Calculations on P21/c-phase ZrO₂ with an uncompensated oxygen-vacancy concentration of 1.56% of oxygen sites (Zr₃₂O₆₃ cell, energetically most favorable orientation of this phase when held to the polar phase's (001) plane at +2% equibiaxial strain) with r2SCAN+rVV10 (remark: not checked against measurements) yield a mean static permittivity (at fixed strain) of 19.5, a static permittivity normal to the film (at fixed strain, with its long axis in the film's plane and its twofold axis in the film's plane) of 22.2, a mean optical permittivity of 5.04, a lowest principal static permittivity (at fixed strain) of 16.4, a middle principal static permittivity (at fixed strain) of 19.9 and a highest principal static permittivity (at fixed strain) of 22.3.
Calculations on a periodic (110) heterostructure of alternating B1-phase MgO and BeO layers (4 and 2 cation planes in turn, stress-free, space group P21, pseudocubic axes a ≤ b, single domain at 0 K and fixed strain) with PBEsol (remark: not checked against measurements; r2SCAN+rVV10 misses the rise in permittivity seen in real (Be,Mg)O films) yield a mean static permittivity of 10.7, a static permittivity normal to the layers of 8.68, a static permittivity along a of 11.8, a static permittivity along b of 7.86 and a static permittivity along c of 12.4.
Calculations on a perovskite cell of 8 SrZrO₃ units with 2 of its strontium atoms replaced by calcium (one SQS supercell relaxed to zero stress, P21/m symmetry, a_pc ≤ b_pc ≤ c_pc, monodomain, fixed-strain response at T = 0 K) with r2SCAN+rVV10 with PBEsol's Born charges and ε∞ (remark: this method missed its lab check) yield a mean static permittivity of 34.9, a static permittivity along a of 38.8, a static permittivity along b of 35.5 and a static permittivity along c of 30.3.
Calculations on tetragonal Hf₀.₅Zr₀.₅O₂:Ce (P42/nmc, Ce at 37.5% of cations) (0 GPa, Ce₁₂Hf₁₀Zr₁₀O₆₄ quasirandom supercell, single configuration) with LDA (remark: the same calculation in r2SCAN+rVV10 missed its lab check; the tetragonal cell is distorted, and is tetragonal only on average) yield a mean static permittivity (at fixed strain) of 34.4, a lowest principal static permittivity (at fixed strain) of 30.1, a middle principal static permittivity (at fixed strain) of 34.6 and a highest principal static permittivity (at fixed strain) of 38.5.
Calculations on polar orthorhombic (Pca21) ZrO₂ with Sc on 6.25% of the cation sites and Ta on 6.25% of the cation sites (0 GPa, Zr₂₈Sc₂Ta₂O₆₄ quasirandom supercell, single configuration) with r2SCAN yield a mean static permittivity (at fixed strain) of 26.1, a static permittivity along the long axis a (at fixed strain) of 22.0, a static permittivity along b (at fixed strain) of 28.3 and a static permittivity along the polar axis c (at fixed strain) of 27.8.
With PBEsol, we obtain for polar orthorhombic (Pca2_1) Hf₀.₅Zr₀.₅O₂, Gd on 6.25% of cation sites, Sc on 6.25% of cation sites, compensating O vacancies on 3.12% of O sites (0 GPa, Hf₁₄Zr₁₄Gd₂Sc₂O₆₂ quasirandom supercell, single configuration) (remark: the polar phase is strongly distorted) a mean static permittivity (at fixed strain) of 28.3, a static permittivity along the long axis a (at fixed strain) of 22.4, a static permittivity along b (at fixed strain) of 28.6 and a static permittivity along the polar axis c (at fixed strain) of 33.7.
Calculations on rutile-structured TiO₂ with Ti-site Si substitution (3 in 8 f.u.) (one quasi-random cell, stress-free, space group P-1, the ideal rutile cell's axes a ≤ b, single domain at 0 K and fixed strain) with PBEsol (remark: the same calculation in r2SCAN+rVV10 missed its lab check; functionals give different space groups; undoped rutile TiO2 comes out much too soft) yield a mean static permittivity of 42.7, a static permittivity along a of 44.4, a static permittivity along b of 46.3 and a static permittivity along c of 37.3.
Calculations on monoclinic (P21/c) ZrO2 with Nd on 6.25% of the cation sites and compensating vacancies on 1.56% of the O sites (clamped to the polar phase's (111) plane at 0% biaxial strain, in its own lowest orientation, one quasi-random Zr30Nd2O63 cell) with r2SCAN+rVV10 (remark: not checked against measurements) yield a mean static permittivity (at fixed strain) of 22.4, a static permittivity normal to the film (at fixed strain, with its long axis at about 55° to the film's normal, its twofold axis at about 55° to the film's normal and the normal within its obtuse angle) of 24.1, a mean optical permittivity of 5.04, a lowest principal static permittivity (at fixed strain) of 20.3, a middle principal static permittivity (at fixed strain) of 21.6 and a highest principal static permittivity (at fixed strain) of 25.2.